Calculated properties

According to DFT (r2SCAN), Fe3Ga (space group Pm-3n) has a K0 of 142 GPa.
According to r2SCAN+rVV10, PtSb4Si4Te11 (space group P1) has a K0 of 25 GPa.
According to r2SCAN+rVV10, B4CN4 (space group R-3c) has a K0 of 144 GPa.
According to DFT (r2SCAN), Mn2Co4SiP (space group P4/mmm) has a K0 of 232 GPa.
According to DFT (r2SCAN), Li2Ti3VN6 (space group C2/m) has a K0 of 210 GPa.
According to DFT (r2SCAN), Nb2B (space group I4/mcm) has a K0 of 229 GPa.
At the DFT (r2SCAN) level, Co2Be9Si (space group P-4m2) shows a K0 of 168 GPa.
At the DFT (r2SCAN) level, MnN2 (space group Pa-3) shows a K0 of 192 GPa.